First-principles data

When Be2SeS (P-4m2) is calculated with r2SCAN+rVV10, the shear modulus μ is 63 GPa and the modulus of elasticity is 154 GPa. When ZrV2O6 (Cm) is calculated with r2SCAN+U, the shear modulus μ is 75 GPa and the modulus of elasticity is 196 GPa. We ran r2SCAN+rVV10 on Na3AlP2 (Ibam) and found that its shear modulus μ is 18 GPa and its modulus of elasticity is 45 GPa. When NaPd₃Sn₂ (P6mm) is calculated with r2SCAN, the shear modulus μ is 30 GPa and the modulus of elasticity is 81 GPa.